Sr4Bi2O (space group I4/mmm) by GW (G₀W₀@r2SCAN) → theoretical direct band gap 2.03 eV, Z factor at the valence band edge 0.78, Z_CBM 0.78, theoretical fundamental gap including spin–orbit effects 1.38 eV, theoretical smallest direct gap including spin–orbit coupling (SOC) 1.52 eV
monoclinic calcium chromium titanium oxide (Ca₂CrTiO₆) (space group P2₁/c, monoclinic) by r2SCAN+U → theoretical direct band gap 0.77 eV
rhombohedral As₂Te₂Se (space group R3̄m, rhombohedral) by GW (G₀W₀@r2SCAN) → theoretical direct band gap 0.82 eV, Z factor at the valence band edge 0.76, Z_CBM 0.77, theoretical fundamental gap including spin–orbit effects 0.53 eV, theoretical smallest direct gap including spin–orbit coupling (SOC) 0.60 eV [measured: As2Te2Se (amorphous): optical gap 0.83 eV (298 K, glass; edge at 15% transmission, 0.178 cm thick (absorption about 8 cm-1), optical transmission)]
triclinic Ti₃MgLa₂Ca₂O₁₂ (space group P1, triclinic) by HSE06 hybrid DFT → theoretical direct band gap 3.81 eV, theoretical fundamental gap including spin–orbit effects 3.80 eV